| formula | symmetry | system | theory | result |
|---|---|---|---|---|
| Li4LuSc3Te8 | C2/m | - | HSE | average volume per atom 25.9 Å³ per atom |
| NiAg3Al3 | R3m, rhombohedral | - | v2-sregTM | density of states N(E) averaged over approximately EF ± 0.2 eV 0.363 states/eV per atom |
| MnNi6 | C2/m | - | DFT-LDA | density of states N(E) averaged over approximately EF ± 0.2 eV 1.719 states/eV per atom; degree of spin polarisation around EF -17.13 %; largest single-site spin moment (m_max) 2.053 μB |
| CoPt7 | Fm-3m | spins ferromagnetic | GGA-PBEsol | density of states N(E) averaged over approximately EF ± 0.4 eV 1.348 states/eV per atom; degree of spin polarisation around EF -31.38 %; largest single-site spin moment (m_max) 2.071 μB |